Calculated properties

crystal  space group  case  method  remark  result
Mg₄La₄BiAs₃O₂  Amm2, no. 38  lattice fixed to that of Mg₄La₄BiSb₃O₂  r2SCAN meta-GGA  -  mean nearest-neighbor separation 2.610 Å; mean bond length between the As site and its 9 nearest neighbours 3.167 Å
MnWC2  P63/mmc  on the lattice of MnWN2  DFT (PBEsol)  -  mean nearest-neighbor separation 2.078 Å; mean bond length between the C site and its 6 nearest neighbours 2.107 Å
Y₅AgSe₈  I-4, no. 82  shear strain of +1.12% between the [001] and [100] directions  r2SCAN meta-GGA  -  mean nearest-neighbor separation 2.844 Å; shortest Y–X distance (X in the first shell) 2.841 Å; longest Y bond length in the first coordination shell 3.288 Å
Cs₂KRbMg₂Cd₂Sb₄  Fmm2, no. 42  +2.4% [100] uniaxial strain, lateral dimensions fixed  HSE06 hybrid DFT  -  mean nearest-neighbor separation 3.218 Å; shortest Rb–X distance (X in the first shell) 3.737 Å; longest Rb bond length in the first coordination shell 4.456 Å
Sr₂Pb₄O₄BrCl₃  P1, no. 1  -3% biaxial (001) strain at constant perpendicular cell length  r²SCAN+rVV10  -  mean nearest-neighbor separation 2.463 Å; shortest Cl–X distance (X in the first shell) 2.832 Å; longest Cl bond length in the first coordination shell 2.882 Å
C₆H₉N₃S₂  P2₁, no. 4  +3% biaxial (001) strain at constant perpendicular cell length  rVV10  -  mean nearest-neighbor separation 1.186 Å; shortest C–X distance (X in the first shell) 1.084 Å; longest C bond length in the first coordination shell 1.696 Å
Cs₂MgSnSe₄  I-42m, no. 121  lattice fixed to that of Cs₂MgSnTe₄  DFT (PBEsol)  -  mean nearest-neighbor separation 2.877 Å; mean bond length between the Se site and its 2 nearest neighbours 2.648 Å
Cu₄STe₃  P4mm, no. 99  lattice fixed to that of Fe₄STe₃  r²SCAN+rVV10  -  mean nearest-neighbor separation 2.474 Å; mean first-shell distance at the Cu site 2.525 Å
Ba₃BiO  Pm-3m, no. 221  +2% biaxial (111) strain at constant perpendicular cell length  r2SCAN meta-GGA  -  mean nearest-neighbor separation 2.982 Å; shortest O–X distance (X in the first shell) 2.758 Å; longest O bond length in the first coordination shell 2.758 Å
V₆NiGa  Pm-3, no. 200  lattice fixed to that of Mo₆NiGa  r2SCAN meta-GGA  -  mean nearest-neighbor separation 2.464 Å; mean bond length between the V site and its 14 nearest neighbours 2.852 Å
LaFeO₃ (lanthanum ferrite)  R-3c, no. 167  ↑↓↑↓ spin order  DFT (PBEsol)  -  mean nearest-neighbor separation 2.035 Å
NaAlSe₂  I-42d, no. 122  +1.6% [110] uniaxial strain, lateral dimensions fixed  HSE06 hybrid DFT  -  mean nearest-neighbor separation 2.530 Å; shortest Na–X distance (X in the first shell) 2.929 Å; longest Na bond length in the first coordination shell 2.933 Å
W3Pb  Pm-3n  +1.5% biaxial strain in the (111) plane, other dimensions held  r2SCAN meta-GGA  -  mean nearest-neighbor separation 2.690 Å; shortest Pb–X distance (X in the first shell) 2.917 Å; longest Pb bond length in the first coordination shell 2.928 Å
Au₂AgIn  I4/mmm, no. 139  lattice fixed to that of Au₂CuIn  r2SCAN meta-GGA  -  mean nearest-neighbor separation 2.842 Å; mean bond length between the Ag site and its 12 nearest neighbours 2.891 Å
PtNiCu₂Al₆  P3m1, no. 156  +1% biaxial (0001) strain at constant perpendicular cell length  r2SCAN meta-GGA  -  mean nearest-neighbor separation 2.442 Å; shortest Pt–X distance (X in the first shell) 2.502 Å; longest Pt bond length in the first coordination shell 2.867 Å
MnFeS2  P-4m2  -1.5% biaxial strain in the (001) plane, other dimensions held  rev-vdW-DF2  not the ground state; doubtful  mean nearest-neighbor separation 2.218 Å; shortest Fe–X distance (X in the first shell) 2.218 Å; longest Fe bond length in the first coordination shell 2.218 Å
La₂BiTe  Cmme, no. 67  +1.5% biaxial (001) strain at constant perpendicular cell length  r2SCAN meta-GGA  -  mean nearest-neighbor separation 3.309 Å; shortest Te–X distance (X in the first shell) 3.306 Å; longest Te bond length in the first coordination shell 3.362 Å
NbMn2Ga  Fm-3m  on the lattice of MoMn2Ga  r2SCAN meta-GGA  -  mean nearest-neighbor separation 2.653 Å; mean bond length between the Nb site and its 8 nearest neighbours 2.653 Å
TaRu3  Pmm2  on the lattice of CrRu3  r2SCAN meta-GGA  -  mean nearest-neighbor separation 2.591 Å; mean bond length between the Ta site and its 12 nearest neighbours 2.649 Å
In₄NAsBi₂  P3m1, no. 156  lattice fixed to that of In₄NAsSb₂  r2SCAN meta-GGA  -  mean nearest-neighbor separation 2.517 Å; mean bond length between the Bi site and its 4 nearest neighbours 2.820 Å
Na2ScAsSe2S2  P2/m  on the lattice of Na2ScSbSe2S2  HSE06 hybrid DFT  -  mean nearest-neighbor separation 2.748 Å; mean bond length between the As site and its 6 nearest neighbours 2.674 Å
Al2Ga3N3As2  C2  +3% biaxial strain in the (001) plane, other dimensions held  HSE06 hybrid DFT  -  mean nearest-neighbor separation 2.085 Å; shortest Ga–X distance (X in the first shell) 2.036 Å; longest Ga bond length in the first coordination shell 2.050 Å
C54-titanium disilicide  -  shear strain of +0.75% between the [100] and [001] directions  r2SCAN meta-GGA  -  mean nearest-neighbor separation 2.527 Å; shortest Ti–X distance (X in the first shell) 2.543 Å; longest Ti bond length in the first coordination shell 2.781 Å
SnSb₂Te₄  R-3m, no. 166  +1.5% [1-100] uniaxial strain, lateral dimensions fixed  r²SCAN+rVV10  -  mean nearest-neighbor separation 3.067 Å; shortest Sb–X distance (X in the first shell) 3.010 Å; longest Sb bond length in the first coordination shell 3.202 Å